First-principles data

## CuZnO2 (space group P3m1)
r2SCAN results
lowest zone-center optical phonon frequency (negative if imaginary): 79.17 1/cm

## rutile HfO<sub>2</sub> (space group P4<sub>2</sub>/mnm, tetragonal)
PBEsol results
lowest zone-center optical phonon frequency (negative if imaginary): 92.09 1/cm

## t-ZrO<sub>2</sub>
PBEsol results
lowest zone-center optical phonon frequency (negative if imaginary): 115.8 1/cm
mean electronic dielectric constant ε<sub>∞</sub>: 5.580
orientationally averaged refractive index in the long-wavelength limit: 2.362
n<sub>e</sub> − n<sub>o</sub>: -0.128
observed: electronic permittivity = 4.9 (tetragonal, average over directions); ZrO2 (baddeleyite, P21/c): size of the birefringence = 0.07 (single crystal, at 589 nm); ZrO2 (tetragonal, P42/nmc): refractive index = 2.05 (film, visible region, approximate)

## CaCdAsI (space group Pmm2, orthorhombic)
PBEsol results
lowest zone-center optical phonon frequency (negative if imaginary): 27.01 1/cm

## Pt<sub>3</sub>Ni<sub>3</sub>Sn<sub>2</sub> (space group P-4m2, tetragonal)
PET-OMat-S (machine-learned potential) results
lowest zone-center optical phonon frequency (negative if imaginary): 64.19 1/cm

## SnSi<sub>7</sub> (space group Amm2, orthorhombic), -1% biaxial strain parallel to (001)
CHGNet 0.3.0 (machine-learned potential) results
lowest zone-center optical phonon frequency (negative if imaginary): 49.18 1/cm

## AgPb<sub>4</sub>Se<sub>4</sub>S<sub>4</sub> (space group R3m, rhombohedral)
PET-OMAD-S (machine-learned potential) results
lowest zone-center optical phonon frequency (negative if imaginary): 22.68 1/cm

## cubic Rb<sub>2</sub>S
PBE results
lowest zone-center optical phonon frequency (negative if imaginary): 79.23 1/cm
mean electronic dielectric constant ε<sub>∞</sub>: 3.183